Computed values

r2SCAN+rVV10 gives a Ti atom (in C9H24N3Ti; bonded to 3 N, and to O of the surface) of the adsorbed product of the step O-H* + Ti(NEtMe)4 → O-Ti(NEtMe)3* + HNEtMe on hydroxylated anatase TiO2(001), with 4.7 terminal OH per nm² (coverage 0.78 per nm²) (remark: the real surface's full reconstruction is left out; the product may have lower forms) a bond length Ti-N of 1.88 Å, a bond length Ti-O (to the surface) of 1.97 Å and a height above the adsorbate-free surface's top heavy atom of 2.0 Å.